{"compound": "face-centered cubic platinum(311)", "system": "7.1 Å thick film", "method": "HSE12s", "computed E_gap [eV]": 0.00, "experimental value": "bulk Pt (Fm-3m): band gap = 0 eV (a metal, no gap)"}
{"compound": "rhombohedral Br2HY", "space_group": "R3m", "method": "HSE06+D3(BJ)", "computed width of the largest electronic gap close to EF [eV]": 4.596, "computed electronic gap between occupied and empty levels [eV]": 4.596}
{"compound": "HfTi2SiO8", "space_group": "Cmm2", "system": "(010) surface, 9.7 Å film", "method": "HSE06", "computed E_gap [eV]": 2.76}
{"compound": "Sc5Co2As", "space_group": "Fmmm", "method": "OFR2", "density of states within about 0.4 eV of the Fermi energy [states/eV per atom]": 1.003}
{"compound": "BaYCuSe3", "space_group": "P21/m", "system": "(010) surface, 8.2 Å film", "method": "HSE06", "surface energy [J m⁻²]": 0.61}
{"compound": "rhombohedral La6O12U", "space_group": "R-3", "method": "HSE06", "computed width of the largest electronic gap close to EF [eV]": 3.715, "computed electronic gap between occupied and empty levels [eV]": 3.715}
{"compound": "TlHgInBr6", "space_group": "P312", "method": "LDA", "remark": "doubtful: it includes the strain energy of another functional's geometry", "E_form [eV atom⁻¹]": -0.94}
{"compound": "tetragonal Al2Co3Fe", "space_group": "P4/mmm", "system": "neutral Al on the Fe site, 24 atoms per supercell, pure elements as reference", "method": "vdW-DF2", "remark": "doubtful: it includes the strain energy of another functional's geometry", "formation enthalpy [eV]": -1.23}
{"compound": "monoclinic Al5Cu3Ir2", "space_group": "C2/m", "method": "PBEsol", "density of states within about 0.4 eV of the Fermi energy [states/eV per atom]": 0.302}
{"compound": "ordered Zr0.5Ti0.5I2", "system": "2D form", "method": "PBEsol", "VBM depth below vacuum [eV]": 4.11}
{"compound": "monoclinic CCoFeGe2La2(010)", "space_group": "Cm", "system": "8.0 Å thick film", "method": "HSE06", "density of states within about 0.2 eV of the Fermi energy [states/eV per atom]": 0.429}
{"compound": "TaWS4", "space_group": "R3m", "method": "rev-vdW-DF2", "density of states within about 0.4 eV of the Fermi energy [states/eV per atom]": 0.344}
{"compound": "CaSnO3", "space_group": "Cmcm", "system": "(110) surface, 12.0 Å film", "method": "mBEEF", "EA [eV]": 3.77}
{"compound": "rhombohedral Cr3Fe", "space_group": "R-3m", "method": "MACE-MPA-0 (machine-learned potential)", "Voigt–Reuss–Hill shear modulus [GPa]": 108.6, "Young's modulus E in the Hill approximation [GPa]": 274.3, "elastic stiffness c11 [GPa]": 335.6, "elastic stiffness c12 [GPa]": 102.9, "elastic stiffness c13 [GPa]": 130.2, "elastic stiffness c33 [GPa]": 340.8}
{"compound": "orthorhombic Cu2Ga2InMg7", "space_group": "I222", "system": "small pair separation", "method": "PET-OMat-S (machine-learned potential)", "E_int of the pair (< 0 for attraction) [eV]": 0.154}
{"compound": "AlB2P2As", "system": "(100) film, about 9 Å thick (on the ordered crystal's own axes), with Sb for the outermost As", "method": "mTASK", "density of states within about 0.2 eV of the Fermi energy [states/eV per atom]": 0.098}
{"compound": "tetragonal ordered Ge0.25Si0.75", "space_group": "P-4m2", "system": "Co on the Si site (site 3 of 4), 1 of 24 replaced", "method": "r2SCAN", "substitutional energy [eV]": 1.81}
{"compound": "tetragonal AsMnRb", "space_group": "P4/nmm", "system": "neutral As on the Mn site, 24-atom simulation cell", "method": "LDA", "density of states within about 0.4 eV of the Fermi energy [states/eV per atom]": 0.440, "spin polarisation near the Fermi level [%]": -13.03, "total magnetic moment per cell [μ_B]": 5.207, "maximum site-projected spin moment [μ_B]": 3.804}
{"compound": "hexagonal B4HfTa", "space_group": "P6/mmm", "system": "neutral Hf on the Ta site, 54-atom simulation cell", "method": "HISS", "density of states within about 0.4 eV of the Fermi energy [states/eV per atom]": 0.178}
{"compound": "rhombohedral I6K2ScTl", "space_group": "R3", "system": "Se on the I site (site 2 of 2), 1 of 24 replaced", "method": "PBEsol", "total magnetic moment per cell [μ_B]": 1, "maximum site-projected spin moment [μ_B]": 0.366}
{"compound": "monoclinic Au6Hf2Ru(100)", "space_group": "C2/m", "system": "12.0 Å thick film", "method": "optB88-vdW", "work function φ [eV]": 4.21}
{"compound": "trigonal Cl6LiRbTe", "space_group": "P312", "system": "neutral interstitial Li, 27 atoms per supercell, pure elements as reference", "method": "PBEsol", "formation enthalpy [eV]": -1.29}
{"compound": "tetragonal CaGa2Mg", "space_group": "P4/mmm", "system": "Sn on the Ga site, 1 of 16 replaced", "method": "PBEsol", "density of states within about 0.4 eV of the Fermi energy [states/eV per atom]": 0.352}
{"compound": "monoclinic Ba2BrCIN2", "space_group": "Cm", "system": "neutral C on the Br site, 28 atoms per supercell, pure elements as reference", "method": "r²SCAN+D3(BJ)-ATM", "remark": "doubtful: it relaxed to a cell whose proportions differ from the given one's by over 8%", "formation enthalpy [eV]": 8.07}